Calculated properties

We ran r2SCAN shifted to the HSE06 gap on K2VTe3O12 (R-3m, rhombohedral) and found that its refractive index at 589 nm (across c) is 1.92 and its refractive index at 589 nm (along c) is 2.10. When Y7SbAs5 (Cmcm, orthorhombic) is calculated with r2SCAN+rVV10, the plasma frequency is 1.92 eV, the rms Fermi velocity is 3.56 ×10⁵ m/s, the resistivity times mean free path is 51.9 ×10⁻¹⁶ Ω m², the lowest plasma frequency is 1.19 eV, the highest plasma frequency is 2.36 eV and the resistivity times mean free path along best axis is 34.3 ×10⁻¹⁶ Ω m². When SrCaMg2Cl8 (P2/m) is calculated with r2SCAN+rVV10, the mean electron mass is 0.57 electron masses. When NaEu(C2O4)(SO3)·3H2O (P-1) is calculated with r2SCAN+rVV10, the net moment is 0.29 μB per atom. We ran r2SCAN with spin–orbit coupling on Ba3PbTa2O9 (P-3m1, trigonal) and found that its valence spin splitting is 0.00 meV, its valence spin splitting coefficient α is 0.00 eV Å, its conduction spin splitting is 0.00 meV and its conduction spin splitting coefficient α is 0.00 eV Å. When RbPuH2Cl8 (P-1, triclinic) is calculated with r2SCAN+rVV10 shifted to the HSE06 gap, the refractive index at long wavelengths is 1.80, the electronic permittivity is 3.23, the refractive index at 589 nm is 1.90, the birefringence at long wavelengths is 0.059, the birefringence at 589 nm is 0.091 and the onset of direct absorption at 1 per μm is 2.56 eV. We ran r2SCAN on PdCuAl3 (Cmc2_1, orthorhombic) and found that its states at the Fermi level per eV per atom of its element (Pd 4d) is 0.074, its states at the Fermi level per eV per atom of its element (Cu 3d) is 0.040 and its states at the Fermi level per eV per atom of its element (Al 3p) is 0.11. When TaNb14Ir (Cmmm, orthorhombic) is calculated with r2SCAN, the states at the Fermi level per eV per atom of its element (Ta 5d) is 1.09, the states at the Fermi level per eV per atom of its element (Nb 4d) is 1.01 and the states at the Fermi level per eV per atom of its element (Ir 5d) is 0.34.